{"compound": "amorphous InGaZnO4 quenched at 3 K/ps", "system": "Zn atom (bonded to 4 O; 3.95 Å from the defect) at an O vacancy holding one H (charge +1; as H on metal; the missing O was bonded to 2 In, 1 Ga and 1 Zn; nearest metals Ga at 1.6 Å, Zn at 2.0 Å, In at 2.2 Å, In at 2.6 Å and Zn at 3.3 Å)", "method": "r2SCAN", "remark": "such values missed their lab check; a learned potential made the glass", "⁶⁷Zn NMR quadrupolar coupling parameter C_Q [MHz]": -18.0, "quadrupolar asymmetry parameter ηQ": 0.31}
{"compound": "amorphous indium-zinc oxide (1:3 In:Zn)", "system": "Zn atom (bonded to 4 O at 1.89 to 2.08 Å), pristine structure from quench run 2", "method": "HSE06 on r2SCAN geometries", "remark": "such values missed their lab check; a learned potential made the glass", "⁶⁷Zn NMR quadrupolar coupling parameter C_Q [MHz]": -26.1}
{"compound": "amorphous In-Ga-Zn-O (In:Ga:Zn = 5:1:6)", "system": "Zn atom (bonded to 4 O at 1.87 to 2.03 Å), pristine structure from quench run 3", "method": "HSE06 on r2SCAN geometries", "remark": "such values missed their lab check; a learned potential made the glass", "⁶⁷Zn NMR quadrupolar coupling parameter C_Q [MHz]": -20.7}
{"compound": "amorphous In-Ga-Zn-O (In:Ga:Zn = 2:1:1)", "system": "Zn atom (bonded to 4 O; 3.14 Å from the defect) at interstitial H (charge -1; as a hydroxyl; nearest metals In at 2.6 Å, Zn at 2.6 Å, In at 2.6 Å, In at 2.6 Å and Zn at 2.7 Å)", "method": "HSE06 on r2SCAN geometries", "remark": "such values missed their lab check; a learned potential made the glass; it may ionize in a larger cell; metals trap two of the electrons, and in HSE06 such forms are almost never as stable as charge +1", "⁶⁷Zn NMR quadrupolar coupling parameter C_Q [MHz]": 26.5}